Computed values

[r2SCAN] Au13In3 [P-6m2, hexagonal], Ga incorporated on the In sublattice (Ga(In)) (site 1 of 2), 1 out of 6 (remark: doubtful): DOS near E_F (about ±0.4 eV) = 0.279 states/eV per atom
[r2SCAN] Cu5Pt2Rh [I4/mmm, tetragonal], neutral antisite Rh on the Cu sublattice (Rh(Cu)) (next to 6 Cu, 4 Pt and 2 Rh), 32-site supercell: DOS near E_F (about ±0.4 eV) = 0.803 states/eV per atom
[HSE06] corundum-type titanium(III) oxide, Al incorporated on the Ti sublattice (Al(Ti)), 1 out of 16 (remark: doubtful: a missing or small moment may come from starting with too little spin, or none): DOS near E_F (about ±0.4 eV) = 0.097 states/eV per atom
[PBEsol] C7Hf2Ta5 [R-3m, rhombohedral], W incorporated on the Ta sublattice (W(Ta)) (site 1 of 3), with 20% tungsten: DOS near E_F (about ±0.4 eV) = 0.289 states/eV per atom
[r2SCAN] Se3V2 [P2_1/m, monoclinic], Sb incorporated on the Se sublattice (Sb(Se)) (3-fold site), 1 out of 18: DOS near E_F (about ±0.4 eV) = 0.689 states/eV per atom
[r2SCAN] CoNb4Ta4 [I4/mmm, tetragonal]: DOS near E_F (about ±0.4 eV) = 0.969 states/eV per atom, enthalpy of mixing ΔH_mix from the I4/mmm end members Ta8Co and Nb8Co = 25.37 meV atom⁻¹
[r2SCAN] BaP2Pt [P2/m, monoclinic]: DOS near E_F (about ±0.4 eV) = 0.105 states/eV per atom
[GFN1-xTB (tight binding)] SSeW3 [Cmcm, orthorhombic]: DOS near E_F (about ±0.4 eV) = 0.670 states/eV per atom
[r2SCAN+rVV10] D019 Co3Mo: DOS near E_F (about ±0.4 eV) = 0.708 states/eV per atom, near-E_F spin polarization = 1.18 %, largest local magnetic moment (spin contribution) = 0.823 Bohr magnetons
[revTPSS] Al9BaFe2 [P6/mmm, hexagonal]: DOS near E_F (about ±0.4 eV) = 0.588 states/eV per atom
[BEEF-vdW] Ni7Sn8 [P2/m, monoclinic], neutral Ni monovacancy (V(Ni)) (site 1 of 5), 30-site supercell: DOS near E_F (about ±0.4 eV) = 0.439 states/eV per atom
[HSE06] CoPd3Si4 [Pm, monoclinic], Al incorporated on the Co sublattice (Al(Co)), 1 out of 4: DOS near E_F (about ±0.4 eV) = 0.227 states/eV per atom